Calculated properties

orthorhombic Sn₂AlPtLa₂ in Imm2, (001) plane strained biaxially by +1.6% by rev-vdW-DF2 => volume 27.6 Å³ per atom
CdZnSeTe in R3m, +1.5% uniaxial strain along [1-100] by PBEsol => lowest optical phonon at the zone centre (negative if imaginary) 37.63 cm⁻¹